Simulation summary

Task: estimate the GGA-PBE result for AlGaBaTe4 (I222).
Answer: formation energy -0.8 eV per atom